Q: What does r2SCAN give for a Si vacancy with added H near the interface of HfO2 on Si(001) (3.1 Å into the Si from interface 1, the upper (001) face of Si against HfO2) (remark: one site in one model; includes a wider rearrangement of the stack; its rebonding leaves an atom further out short of a bond; the passivant doesn't stay bonded at the defect; its depth differs with its charge; not checked against measurements)?
A: The E$_b$ (positive if bound) vs. H_i at a depth of 7.9 Å in Si, at E$_F$ = E$_v$(Si) is 1.76 eV.